Computed values

crystal & symmetry & theory & static ε$_r$ \\
\hline
Pd$_2$BiLiO$_4$ & P4/nmm & r²SCAN & 15 \\
MgMnGaO4 & P4122 & r2SCAN+U and HSE06 & 10 \\
ScCu$_2$O$_4$ & I4$_1$/a & r2SCAN and PBEsol+U & 17 \\
K2HgSnSe4 & I-42m & r2SCAN and r2SCAN+rVV10 & 10 \\
Na$_3$NdB$_2$O$_6$ & P2$_1$/c & r²SCAN & 10 \\
V$_4$MnSe$_8$ & F-43m & r2SCAN and HSE06 & 16 \\
Cr3(PO4)2 & P-1 & r2SCAN+U and HSE06 & 7 \\
In$_2$MgN$_2$ & R-3m & r²SCAN & 20 \\
K$_2$Mo$_2$O$_5$(C$_2$O$_4$)$_2$·2H$_2$O & P2$_1$/c & r2SCAN+U and r2SCAN+U+rVV10 & 6 \\
Ru$_2$TmBa$_3$O$_9$ & P6$_3$/mmc & r2SCAN and HSE06 & 23 \\
In$_4$As$_3$P & Pmm2 & r2SCAN and r2SCAN+rVV10 & 15 \\
Mg$_2$Sr$_2$Sb$_3$ & C2/m & r2SCAN and r2SCAN+rVV10 & 16 \\